At the GGA-PBEsol level, Mn replacing Mo in VMoO5 (vanadyl molybdate) in P4/n (on 1 of 4 sublattice sites) shows a length of lattice vector a of 6.643 Å, a lattice parameter c of 4.270 Å, an average distance from the impurity site to the 4 nearest atoms of 1.776 Å and a relative change in mean atomic volume of -1.844 %.
According to r²SCAN, Ta substituting for V in NbVO5 in Pnma (1 in 4) has a length of lattice vector a of 11.99 Å, a b of 5.596 Å, a lattice parameter c of 7.016 Å, an average distance from the impurity site to the 4 nearest atoms of 1.832 Å and a relative change in mean atomic volume of 1.966 %.
According to r²SCAN, Mg replacing In (site 2 of 2) in Al1 As6 Ga2 In3 in P2 (on 1 of 6 sublattice sites) has a length of lattice vector a of 5.816 Å, a b of 5.965 Å, a lattice parameter c of 9.262 Å, an average distance from the impurity site to the 4 nearest atoms of 2.572 Å and a relative change in mean atomic volume of -0.643 %.
At the r²SCAN level, P replacing Se (site 3 of 3) in Au1 Se5 Y6 in C2/m (doped with 20% phosphorus) shows a length of lattice vector a of 7.101 Å, a b of 12.28 Å, a lattice parameter c of 7.057 Å, an average distance from the impurity site to the 6 nearest atoms of 2.815 Å and a relative change in mean atomic volume of -1.585 %.
At the HSE level, Pt substituting for V in Mg3V2O8 in Cmce (1 in 4) shows a length of lattice vector a of 6.076 Å, a b of 11.52 Å, a lattice parameter c of 8.361 Å, an average distance from the impurity site to the 4 nearest atoms of 1.921 Å and a relative change in mean atomic volume of 2.297 %.
At the r²SCAN level, Pb replacing Ga in Ga1 Sb1 Sn2 in I-42d (on 1 of 8 sublattice sites) shows a length of lattice vector a of 6.421 Å, a lattice parameter c of 12.87 Å, an average distance from the impurity site to the 4 nearest atoms of 2.895 Å and a relative change in mean atomic volume of 2.565 %.
At the r²SCAN level, Hf substituting for Zr in ScZr2Al in P4/mmm (12.5% Hf) shows a length of lattice vector a of 4.371 Å, a lattice parameter c of 4.379 Å, an average distance from the impurity site to the 12 nearest atoms of 3.086 Å and a relative change in mean atomic volume of -0.330 %.
According to r²SCAN, HfTiRh6 in P4/mmm has a length of lattice vector a of 5.480 Å and a lattice parameter c of 3.860 Å.
According to GGA-PBEsol, Sc substituting for Ti (site 1 of 2) in Ta3NbTi2C6 in P3m1 (1 in 8) has a length of lattice vector a of 3.118 Å, a lattice parameter c of 15.25 Å, an average distance from the impurity site to the 6 nearest atoms of 2.235 Å and a relative change in mean atomic volume of 0.711 %.
At the r²SCAN level, Ga replacing Si in Mg2 Si1 Te4 in I-42m (on 1 of 8 sublattice sites) shows a length of lattice vector a of 6.605 Å, a lattice parameter c of 11.16 Å, an average distance from the impurity site to the 4 nearest atoms of 2.615 Å and a relative change in mean atomic volume of 0.116 %.
According to r2SCAN+rVV10, N replacing S (site 2 of 5) in Mo3 S5 Se1 in P3m1 (on 1 of 20 sublattice sites) has a length of lattice vector a of 3.188 Å, a lattice parameter c of 18.59 Å, an average distance from the impurity site to the 3 nearest atoms of 2.003 Å and a relative change in mean atomic volume of -1.419 %.
At the r²SCAN level, O substituting for N (6-fold site) in Y4TaN5 in I4 (1 in 20) shows a length of lattice vector a of 7.510 Å, a lattice parameter c of 4.827 Å, an average distance from the impurity site to the 6 nearest atoms of 2.436 Å and a relative change in mean atomic volume of -0.551 %.
According to r²SCAN, Sn3Si3CGe5 in Cm has a length of lattice vector a of 13.21 Å, a b of 3.994 Å and a lattice parameter c of 11.31 Å.
According to r²SCAN, Co1 Zn1 Zr1 in P21/m has a length of lattice vector a of 4.001 Å, a b of 5.096 Å, a lattice parameter c of 4.893 Å, a calculated density of 7.861 g cm⁻³, an average nearest-neighbor distance ⟨dNN⟩ of 2.569 Å and a mean Zr–neighbor distance (15 nearest neighbors) of 2.977 Å.
At the r²SCAN level, Bi substituting for Sc (6-fold site) in Sc7CBr12 in R3 (14.3% Bi) shows a length of lattice vector a of 13.95 Å, a lattice parameter c of 9.961 Å, an average distance from the impurity site to the 6 nearest atoms of 3.112 Å and a relative change in mean atomic volume of 9.364 %.
At the r²SCAN level, Mg2B in C2/m shows a length of lattice vector a of 5.457 Å, a b of 3.150 Å, a lattice parameter c of 11.17 Å, a calculated density of 2.084 g cm⁻³, an average nearest-neighbor distance ⟨dNN⟩ of 2.463 Å and a cell angle beta (conventional cell) of 99.48 deg.